First-principles data

crystal, space group, case, theory, remark, result
monoclinic HfPt2Se3Te3, "Cm, monoclinic", -, DFT (LDA), doubtful: the gap is so narrow that the bands may be crossed or inverted, calculated minimum direct energy gap 0.355 eV
tetragonal Na4SrTe2F2, "P4/mmm, tetragonal", P = 2 GPa, HSE06@PBE, -, calculated minimum direct energy gap 1.171 eV
La6WO12, R-3, -, hybrid DFT (HSE06), -, calculated minimum direct energy gap 4.707 eV
tetragonal Sr2GeO4, "I4/mmm, tetragonal", -, DFT (r2SCAN), -, calculated minimum direct energy gap 3.870 eV
monoclinic GaSbO4, "C2/m, monoclinic", -, hybrid DFT (HSE06), -, calculated minimum direct energy gap 3.333 eV
monoclinic C7H4Cl2O, "P21, monoclinic", P = 4 GPa, r2SCAN+rVV10, -, calculated minimum direct energy gap 2.642 eV
trigonal CuLi2IrH6 (copper lithium iridium hydride), "P-3m1, trigonal", using the NaLi2IrH6 cell parameters, DSH, -, calculated minimum direct energy gap 5.161 eV
monoclinic Bi3SbSe3, "P21/m, monoclinic", -, DFT-PBEsol, -, calculated minimum direct energy gap 0.477 eV
Ga3Al5PAs7, R3m, at 4.5 GPa, MVS, -, calculated minimum direct energy gap 2.684 eV
monoclinic NaTiSe4 (sodium titanium selenide), "P21/c, monoclinic", under biaxial strain of +3% in the (010) plane, hybrid DFT (HSE06), -, calculated minimum direct energy gap 1.893 eV; ΔE vs. the undeformed cell 7.220 meV/atom; mean in-plane stress σ∥ (positive = tensile) 1.483 GPa
monoclinic MgZnHfO4 (magnesium zinc hafnium oxide), "Cm, monoclinic", -, r2SCAN0, -, calculated minimum direct energy gap 5.944 eV; 50th-percentile optical transition energy 12.48 eV
triclinic CoTeCl, "P-1, triclinic", using the CoSeCl cell parameters, r2SCAN+rVV10, -, calculated minimum direct energy gap 0.975 eV